DFT results

Formula	Symmetry	Functional	Result
cubic Nb6FeIn	Pm-3, No. 200	DFT (r2SCAN)	principal EFG component Vzz at the Nb site 12.6 ×10²¹ V/m²; asymmetry parameter η of the Nb EFG tensor 0.48; Nb quadrupolar coupling constant CQ (absolute value) 97.3 MHz; highest Nb NQR frequency 15.9 MHz; principal EFG component Vzz at the Fe site 0.00 ×10²¹ V/m²; principal EFG component Vzz at the In site 0.00 ×10²¹ V/m²
Mn2CoZn	P4mm	DFT (r2SCAN)	principal EFG component Vzz at the Co site 2.42 ×10²¹ V/m²; asymmetry parameter η of the Co EFG tensor 0.00; Co quadrupolar coupling constant CQ (absolute value) 24.6 MHz; highest Co NQR frequency 5.27 MHz; principal EFG component Vzz at the Zn site -1.06 ×10²¹ V/m²; asymmetry parameter η of the Zn EFG tensor 0.00
hexagonal YAuGa	P63/mmc, No. 194	DFT (r2SCAN)	principal EFG component Vzz at the Y site -0.28 ×10²¹ V/m²; asymmetry parameter η of the Y EFG tensor 0.00; principal EFG component Vzz at the Ga site 12.5 ×10²¹ V/m²; asymmetry parameter η of the Ga EFG tensor 0.00; Ga quadrupolar coupling constant CQ (absolute value) 51.8 MHz; highest Ga NQR frequency 25.9 MHz
rhombohedral Y2CoRu3	R-3m, No. 166	DFT (r2SCAN)	principal EFG component Vzz at the Y site -1.35 ×10²¹ V/m²; asymmetry parameter η of the Y EFG tensor 0.00; principal EFG component Vzz at the Co site -3.82 ×10²¹ V/m²; asymmetry parameter η of the Co EFG tensor 0.00; Co quadrupolar coupling constant CQ (absolute value) 38.8 MHz; highest Co NQR frequency 8.31 MHz
orthorhombic MgCuP	Pnma, No. 62	DFT (r2SCAN)	principal EFG component Vzz at the Mg site -0.51 ×10²¹ V/m²; asymmetry parameter η of the Mg EFG tensor 0.50; Mg quadrupolar coupling constant CQ (absolute value) 2.44 MHz; highest Mg NQR frequency 0.702 MHz; principal EFG component Vzz at the Cu site 0.63 ×10²¹ V/m²; asymmetry parameter η of the Cu EFG tensor 0.25
Ti2CdC MAX phase	-	DFT (r2SCAN)	principal EFG component Vzz at the C site 0.18 ×10²¹ V/m²; asymmetry parameter η of the C EFG tensor 0.00
triclinic C16H11CdIN2O	P-1, No. 2	r²SCAN+rVV10	principal EFG component Vzz at the I site 40.1 ×10²¹ V/m²; asymmetry parameter η of the I EFG tensor 0.16; I quadrupolar coupling constant CQ (absolute value) 666 MHz; highest I NQR frequency 199 MHz
triclinic NaPr(SeO4)2	P-1, No. 2	DFT (r2SCAN)	principal EFG component Vzz at the Na site 0.95 ×10²¹ V/m²; asymmetry parameter η of the Na EFG tensor 0.27; Na quadrupolar coupling constant CQ (absolute value) 2.40 MHz; highest Na NQR frequency 1.22 MHz
CaCl2	Pbca	DFT (r2SCAN)	principal EFG component Vzz at the Ca site 0.74 ×10²¹ V/m²; asymmetry parameter η of the Ca EFG tensor 0.24; Ca quadrupolar coupling constant CQ (absolute value) 0.732 MHz; highest Ca NQR frequency 0.156 MHz
monoclinic C7H3KN2O6	C2/c, No. 15	r²SCAN+rVV10	principal EFG component Vzz at the K site 2.70 ×10²¹ V/m²; asymmetry parameter η of the K EFG tensor 0.40; K quadrupolar coupling constant CQ (absolute value) 3.94 MHz; highest K NQR frequency 2.02 MHz; principal EFG component Vzz at the N site -2.40 ×10²¹ V/m²; asymmetry parameter η of the N EFG tensor 0.05
antiperovskite Sr3PbO	-	r²SCAN+rVV10	principal EFG component Vzz at the Sr site -6.82 ×10²¹ V/m²; asymmetry parameter η of the Sr EFG tensor 0.00; Sr quadrupolar coupling constant CQ (absolute value) 50.3 MHz; highest Sr NQR frequency 8.38 MHz; principal EFG component Vzz at the Pb site 0.00 ×10²¹ V/m²; principal EFG component Vzz at the O site 0.00 ×10²¹ V/m²
SrPaNbO6	P-31c	DFT (r2SCAN)	principal EFG component Vzz at the Sr site 0.53 ×10²¹ V/m²; asymmetry parameter η of the Sr EFG tensor 0.00; Sr quadrupolar coupling constant CQ (absolute value) 3.94 MHz; highest Sr NQR frequency 0.657 MHz; principal EFG component Vzz at the Pa site 47.9 ×10²¹ V/m²; asymmetry parameter η of the Pa EFG tensor 0.00
BaMg2InSn	P4/nmm	DFT (r2SCAN)	principal EFG component Vzz at the Ba site 4.22 ×10²¹ V/m²; asymmetry parameter η of the Ba EFG tensor 0.00; Ba quadrupolar coupling constant CQ (absolute value) 24.1 MHz; highest Ba NQR frequency 12.0 MHz; principal EFG component Vzz at the In site -14.3 ×10²¹ V/m²; asymmetry parameter η of the In EFG tensor 0.00
cubic Mg2RuH6	Fm-3m, No. 225	DFT (r2SCAN)	principal EFG component Vzz at the Mg site 0.00 ×10²¹ V/m²; principal EFG component Vzz at the Ru site 0.00 ×10²¹ V/m²; principal EFG component Vzz at the H site 1.01 ×10²¹ V/m²; asymmetry parameter η of the H EFG tensor 0.00; H quadrupolar coupling constant CQ (absolute value) 0.070 MHz; highest H NQR frequency 0.052 MHz
PtAuZn2	I4/mmm	DFT (r2SCAN)	principal EFG component Vzz at the Zn site -2.28 ×10²¹ V/m²; asymmetry parameter η of the Zn EFG tensor 0.00; Zn quadrupolar coupling constant CQ (absolute value) 6.73 MHz; highest Zn NQR frequency 2.02 MHz
triclinic Ra2Te3	P-1, No. 2	r²SCAN+rVV10	principal EFG component Vzz at the Ra site 14.1 ×10²¹ V/m²; asymmetry parameter η of the Ra EFG tensor 0.06
NiCo3O8	R-3m	r²SCAN+U+rVV10	principal EFG component Vzz at the Ni site -2.53 ×10²¹ V/m²; asymmetry parameter η of the Ni EFG tensor 0.22; Ni quadrupolar coupling constant CQ (absolute value) 9.93 MHz; highest Ni NQR frequency 5.00 MHz; principal EFG component Vzz at the Co site 13.5 ×10²¹ V/m²; asymmetry parameter η of the Co EFG tensor 0.06
triclinic C9H10NO12Tb	P-1, No. 2	r²SCAN+rVV10	principal EFG component Vzz at the N site -8.18 ×10²¹ V/m²; asymmetry parameter η of the N EFG tensor 0.29; N quadrupolar coupling constant CQ (absolute value) 4.04 MHz; highest N NQR frequency 3.32 MHz
orthorhombic PtSO4	Ibam, No. 72	r²SCAN+rVV10	principal EFG component Vzz at the S site 2.51 ×10²¹ V/m²; asymmetry parameter η of the S EFG tensor 0.14; S quadrupolar coupling constant CQ (absolute value) 4.22 MHz; highest S NQR frequency 2.12 MHz; principal EFG component Vzz at the O site 14.0 ×10²¹ V/m²; asymmetry parameter η of the O EFG tensor 0.71
SrIn6Ga2	P4/mmm	DFT (r2SCAN)	principal EFG component Vzz at the Sr site 2.36 ×10²¹ V/m²; asymmetry parameter η of the Sr EFG tensor 0.00; Sr quadrupolar coupling constant CQ (absolute value) 17.4 MHz; highest Sr NQR frequency 2.90 MHz; principal EFG component Vzz at the Ga site -0.61 ×10²¹ V/m²; asymmetry parameter η of the Ga EFG tensor 0.00
monoclinic Cs2LaPu3O12	C2/m, No. 12	r²SCAN+U	principal EFG component Vzz at the Cs site -6.25 ×10²¹ V/m²; asymmetry parameter η of the Cs EFG tensor 0.13; Cs quadrupolar coupling constant CQ (absolute value) 0.518 MHz; highest Cs NQR frequency 0.111 MHz; principal EFG component Vzz at the La site 16.0 ×10²¹ V/m²; asymmetry parameter η of the La EFG tensor 0.58
monoclinic La2BeSiN	P21/m, No. 11	DFT (r2SCAN)	principal EFG component Vzz at the N site -1.99 ×10²¹ V/m²; asymmetry parameter η of the N EFG tensor 0.57; N quadrupolar coupling constant CQ (absolute value) 0.982 MHz; highest N NQR frequency 0.876 MHz
rhombohedral K2Cd(TeO3)2	R-3m, No. 166	DFT (r2SCAN)	principal EFG component Vzz at the K site -1.16 ×10²¹ V/m²; asymmetry parameter η of the K EFG tensor 0.00; K quadrupolar coupling constant CQ (absolute value) 1.69 MHz; highest K NQR frequency 0.843 MHz; principal EFG component Vzz at the Cd site -3.23 ×10²¹ V/m²; asymmetry parameter η of the Cd EFG tensor 0.00
monoclinic SrPtAuSb2	P21/m, No. 11	DFT (r2SCAN)	principal EFG component Vzz at the Sr site 1.33 ×10²¹ V/m²; asymmetry parameter η of the Sr EFG tensor 0.53; Sr quadrupolar coupling constant CQ (absolute value) 9.80 MHz; highest Sr NQR frequency 1.60 MHz